Computed values

## TiWCr2 (space group Fm-3m)
r2SCAN results
density of states at the Fermi energy including spin-orbit interaction: 0.86 per eV per atom
cohesive energy per atom with spin-orbit coupling (SOC): 4.70 eV/atom

## ZnPt₂V (space group #139)
r2SCAN results
density of states at the Fermi energy including spin-orbit interaction: 0.63 per eV per atom
cohesive energy per atom with spin-orbit coupling (SOC): 4.69 eV/atom

## Ca2Ni4AlSn3 (space group P-4m2)
r2SCAN results
density of states at the Fermi energy including spin-orbit interaction: 0.60 per eV per atom

## Sn₂GaMg (space group #123)
r2SCAN results
density of states at the Fermi energy including spin-orbit interaction: 0.39 per eV per atom